First-principles data

1. Ba8Ti3Nb4O24 (space group P3m1): r2SCAN E above hull 20 meV atom⁻¹, cohesive energy 6.45 eV atom⁻¹, crystallographic density D$_x$ 6.03 g/cm3